formula & space group & method & bulk modulus K [GPa] \\
\hline
Au$_{5}$In & P2/m, #10 & r2SCAN meta-GGA & 137 \\